r²SCAN gives the (110) surface of Co17Al15 (P4/mmm) a γ_surf of 2.3 J/m².

r²SCAN predicts that zinc blende BeTe has an α_V/3 at 300 K (r2SCAN, full QHA) of 8.6 10⁻⁶/K and a degree of cancellation of the positive thermal expansivity contribution by negative-γ phonon modes at T = 300 K (r2SCAN meta-GGA) of 0.00 %. In experiments on it, the linear thermal expansion coefficient is 7.66 10⁻⁶/K (zinc blende, 300 K).

r²SCAN predicts that TlScSe2 (P6_3/mmc, No. 194) has a calculated density of 6.48 g/cm^3, a decomposition energy (negative if stable) of -38 meV per atom and a cohesive energy of the solid of 4.25 eV atom⁻¹.

r²SCAN, at 300 K with vibrations gives V2CrGa (F-43m, No. 216) a r2SCAN volume at 300 K including vibrational effects of 14.13 Å³ per atom.

r²SCAN+rVV10, harmonic gives Hf2BeGeTe (P-6m2, No. 187) (element: Ge) a lowest optical phonon frequency ω_opt(Γ) in r2SCAN (< 0 if imaginary) of 126 1/cm, a highest Γ-point phonon frequency without LO-TO splitting (r2SCAN) of 621 1/cm, a lowest cell-doubling phonon frequency (r2SCAN, negative if imaginary) of 68 1/cm, a wavenumber of the largest imaginary mode at the r²SCAN level (written as negative, 0 if absent) of 0 1/cm, a maximum phonon frequency (r2SCAN) of 658 1/cm and an avg. phonon freq. (DFT, r2SCAN) of 225 1/cm.

r²SCAN predicts that LaSn3As4 (R-3m) has a computed bandgap of 0.0 eV.

HSE06 predicts that NaCu3TiSe4 (Cm, No. 8) has a computed minimum direct band gap of 2.38 eV, a calculated density of 4.88 g/cm^3 and a decomposition energy (negative if stable) of 22 meV per atom.

r²SCAN gives ScHf2Pt3SnGeBi (Imm2) a calculated density of 12.13 g/cm^3, a decomposition energy (negative if stable) of 22 meV per atom and a cohesive energy of the solid of 5.85 eV atom⁻¹.

DD-r²SCANH with spin-orbit coupling predicts that BaTe2O4F2·H2O (C2/c, No. 15) has a computed bandgap of 6.6 eV.

r²SCAN predicts that ZnInON (Pca2_1, No. 29) has a compression modulus of 137 GPa.

r²SCAN gives the (2-21) face of Sc7Ti4N12 (P-1, No. 2) a work function of 3.1 eV.

r²SCAN predicts that Hf2Co2SnSb (P-4m2) has a G of 64 GPa and a Young's modulus E of 167 GPa.